Crystal; Space group; System; Method; Remark; Result
ZrO₂ in the tetragonal P42/nmc structure with Cr replacing 18.8% of the cations, charge-balanced by vacancies on 4.69% of the O sites; -; zero pressure, one Zr₂₆Cr₆O₆₁ SQS; HSE; "the same calculation in r2SCAN+rVV10 missed its lab check; the tetragonal cell is distorted, and is tetragonal only on average"; "mean static relative permittivity at constant strain 30.7; minimum principal static dielectric constant (clamped, constant strain) 22.8; second-largest principal static permittivity at constant strain 26.4; greatest principal value of the static relative permittivity tensor at zero strain change 42.7"
SiH₄ adsorbed on the clean Cu(100) surface; -; intact molecule, surface coverage 0.99 nm^-2; r2SCAN+rVV10; "this method missed its lab check; at best metastable, as a reacted form is lower in r2SCAN+rVV10"; adsorption energy E_ads (negative = exothermic) -0.78 eV
elementary step RuO(C₂H₅)F₃* + * → RuO(C₂H₄)F₃* + H* on Ru(0001); -; -; optB88-vdW//rev-vdW-DF2; this method puts whole depositions too far uphill; energy change of the surface reaction, each species adsorbed on its own -0.06 eV
monoclinic Al₈Mo₃; C2/m; antisite Al on the Mo sublattice, Mo(4i), β = 101°; PBEsol + defect scattering theory; "not checked against measurements; only the initial slope, as a whole at.% may add far less; may not be converged with the cell's size"; direction-averaged residual resistivity per atomic percent in the dilute limit 3540 μΩ cm per at.%
amorphous Al2O3 on amorphous In3GaZn2O8; -; "O atom (bonded to 1 H at 0.97 Å, 1 Al at 1.96 Å and 2 In at 2.19 to 2.46 Å; bonded to the added H; 0.5 Å into the amorphous Al2O3 from the interface) at interstitial H (charge +1; 1.2 Å into the amorphous Al2O3 from the interface) in a stack"; HSE; "one small model of the interface; includes a wider rearrangement of the stack"; IAO partial charge on O in the ground state -0.75 e
clean (110) facet of Mo; -; "reaction BuPO3H2 → O2P(OH)Bu* + H* (by O-H scission; BuPO3H2 = butylphosphonic acid), surface cell area 1.12 nm²"; RPBE//r2SCAN+rVV10; not checked against measurements; reaction energy to the adsorbed products relative to the separated reactants (annealed surface) -1.86 eV
amorphous mixed oxide of indium, gallium and zinc in the atomic proportions 3:1:2; -; "In atom (neighbours O at 2.12, 2.14, 2.14, 2.14, 2.33 and 2.41 Å; nearest metal In at 3.20 Å; 3.32 Å from the defect) at interstitial H (charge 0; as H on metal; nearest metals Zn at 1.9 Å, In at 2.1 Å, In at 2.4 Å, Zn at 2.8 Å and In at 3.3 Å)"; r²SCAN; "a learned potential made the glass; the structure isn't a minimum in HSE06; this form is never the stable one in HSE06"; "spin-up minus spin-down s-electron count in the atomic PAW sphere -0.002 electrons; n_p↑ − n_p↓ within the atomic PAW sphere -0.001 electrons; d-projected spin population within the atomic PAW sphere 0.001 electrons"
4H-SiC; P63mc; vacancy of C next to a vacancy of C, on the quasi-cubic site of C and the quasi-cubic site of C, net spin 1 μB at charge +1 and 0 μB at charge 0; DD-r2SCAN; such barriers missed their lab check, and real ones can be far lower; "Marcus barrier for electron capture in charge state +1 0.62 eV; ΔE_b for h⁺ capture (Marcus), initial charge state 0 0.84 eV"